Simulation summary

## monoclinic HfO2 [P21/c], strontium atom occupying a hafnium lattice site, total magnetic moment 2 μB for q = +2 and 1 μB for q = +1, metastable configuration at q = +2
HISS results
remark: the host also self-traps holes; from an extrapolated curve; such barriers missed their lab check, and real ones can be far lower
classical activation energy for hole capture at charge +1, from the CC diagram: 0.07 eV
Marcus activation energy for hole capture by the defect in charge state +1: 0.08 eV